{"compound": "V_Si(H)_4 complex in the near-interface region of HfO2 on Si(001)", "system": "3.1 Å into the Si from interface 1, the upper (001) face of Si against HfO2", "method": "HSE", "remark": "one site in one model; includes a wider rearrangement of the stack; its rebonding leaves an atom further out short of a bond; its depth differs with its charge; not checked against measurements", "binding energy (positive if bound) relative to 4 free H atoms (charge +2 before and after) [eV]": 10.78, "binding energy (positive if bound) relative to 4 free H atoms (Fermi level at the VBM of Si) [eV]": 10.78}